Q: What does PET-OMat-S (machine-learned potential) give for Pd5PtGe3 (Amm2)?
A: The polycrystalline transverse sound velocity is 1.800 km/s and the θ$_D$^el is 242.7 K.

Task: estimate the PET-OMat-S (machine-learned potential) result for Cu2CoIrS4 (Pm).
Answer: polycrystalline transverse sound velocity 2.302 km/s and θ$_D$^el 297.6 K